crystal & space group & system & functional & result & lab value \\
\hline
KNa(NO2)2 & P-1 & - & PBEsol & bulk modulus 21 GPa & - \\
ordered K₀.₅Na₀.₅SnBr₃ & No. 146 & - & r2SCAN+rVV10 & volumetric mass density 3.73 g cm⁻³; energy above the lowest-energy combination of other phases 53 meV atom⁻¹; cohesive energy of the solid 3.01 eV per atom & - \\
CsAlGeSe₄ & No. 82 & - & HSE06 & calculated band gap 3.15 eV & - \\
CsAsS₂O₈ & No. 1 & - & HSE06 & calculated minimum direct band gap 6.08 eV & - \\
Li₂PdPt & No. 166 & - & optB86b-vdW & E_form -0.50 eV per atom & - \\
Ba₂P₇I & No. 11 & - & r2SCAN+rVV10 & mean atomic volume 26.5 A^3/atom & - \\
Mg7HgTa4O18 & P3 & gap: G0W0 & the Bethe-Salpeter equation (on r2SCAN's bands, from G0W0's gap) & calculated excitation energy of the lowest bright exciton (using the G0W0 quasiparticle gap) 4.40 eV & - \\
Ba₄AlSi₃ & No. 12 & - & r2SCAN & mean atomic volume 33.3 A^3/atom & - \\
ordered Mg₀.₂Zn₀.₈Ag & No. 4 & - & r2SCAN & mean atomic volume 16.0 A^3/atom & - \\
CaZn & No. 63 & - & r2SCAN & volumetric mass density 3.35 g cm⁻³; energy above the lowest-energy combination of other phases -4 meV atom⁻¹; cohesive energy of the solid 2.03 eV per atom; electronic density of states at the Fermi level N(E_F) 0.75 per eV per atom & density 3.23 g/cm³ (CrB type, X-ray density, X-ray diffraction) \\
DyHgPb & No. 189 & - & r2SCAN & mean atomic volume 26.6 A^3/atom & - \\
Ba₂GaTaO₆ & No. 225 & temperature: 300 & Boltzmann equation in PET-MAD, on a structure that the potential relaxed and DFT didn't & average lattice thermal conductivity at 300 K from the Boltzmann transport equation with a machine-learned potential 9.61 W/mK; lattice thermal conductivity along the most conductive direction at 300 K from the Boltzmann transport equation with a machine-learned potential 9.61 W/mK; phonon thermal conductivity κ_ph in the direction where it is lowest, from the Boltzmann equation with an ML potential at 300 K 9.61 W/mK; lattice thermal conductivity anisotropy ratio κ_max/κ_min at 300 K (BTE, machine-learned potential) 1.00; κ_L,avg (300 K, isotopically pure, BTE, MLIP) 9.66 W/mK; avg. phonon linewidth/frequency (300 K, BTE, ML potential) 1.8 % & - \\
As₄S₁₀ & No. 217 & no spin & r2SCAN+rVV10 & mean atomic volume 37.4 A^3/atom & - \\
Li₂BeF₄ & No. 62 & - & r2SCAN+rVV10 & low-frequency dielectric constant 3.2 & - \\
CePt₅Si & No. 123 & - & r2SCAN & E_form -0.91 eV per atom & - \\
HfNiH₃ & No. 63 & - & r2SCAN & net magnetic moment μ 0.00 Bohr magnetons per atom & - \\
KBa₄Bi₃ & No. 182 & temperature: 300 & Boltzmann equation in PET-MAD, on a structure that the potential relaxed and DFT didn't & wave-like tunneling fraction of κ_L at 300 K from the Boltzmann transport equation with a machine learning potential 19 %; fraction of the scattering of heat-carrying phonons arising from four-phonon (4ph) processes at 300 K in a Boltzmann transport calculation with a machine learning interatomic potential (MLIP) 11 %; cutoff MFP giving half of the total lattice thermal conductivity at 300 K by the BTE with a machine-learned force field 23.5 nm & - \\
FrLaO2 & P4/nmm & - & HSE06 & high-frequency dielectric constant ε_∞ 3.36; lowest optical phonon frequency 39 1/cm; highest phonon frequency 608 1/cm & - \\
CaInSeBr₃ & No. 156 & - & r2SCAN+rVV10 & net magnetic moment μ 0.00 Bohr magnetons per atom & - \\
Fe2CoCu2Al4 & I4/mmm & - & r2SCAN & mean atomic volume 11.8 A^3/atom & - \\
KOH & No. 14 & - & at 0 K, the Pockels tensor & largest component of the clamped Pockels tensor 0.00 pm/V; largest clamped electro-optic figure of merit n³r/ε with ε along the field 0.00 pm/V; maximum clamped electro-optic figure of merit n³r 0.0 pm/V & - \\
KMgI3 & R-3c & - & r2SCAN+rVV10 & mean atomic volume 37.0 A^3/atom & - \\
Ba₇Ir₁₂B₁₂ & No. 166 & - & r2SCAN & solar absorptivity of a planar surface 59 %; LSPR quality factor −ε′/ε″ (λ = 800 nm) 0.00; reflectance (800 nm) 41 %; daylight transmittance at a film thickness of 10 nm 31 %; reflectance contrast between polarisations at 800 nm 1 points; ratio of the second-largest to the largest principal plasma energy 0.96 & - \\
YbAc₂S₄ & No. 122 & - & r2SCAN & E_form -2.47 eV per atom & - \\